Crystal	Theory	Remark	Reaction energy (each species adsorbed separately) [eV]
the reaction Si2H6* + Br* → SiH3SiH2* + HBr* on Si/Ti-terminated C54-TiSi2(131) (axes a < b < c)	r2SCAN+rVV10//rev-vdW-DF2	not checked against measurements; an adsorbate has partly split	1.51
splitting of Mo(PF₂)(PF₃)* into co-products Mo(PF₂)* and PF₃* on the (110) face of molybdenum	optB88-vdW//rev-vdW-DF2	this method puts whole depositions too far uphill	0.39
dissociation of adsorbed Co(CO) into Co* and CO* on Co/Si-terminated CoSi₂(110)	optB88-vdW//rev-vdW-DF2	this method puts whole depositions too far uphill	-0.23
reaction H2O* + O* → 2 OH* on Al-terminated θ-CuAl2(001)	rev-vdW-DF2	not checked against measurements	-0.28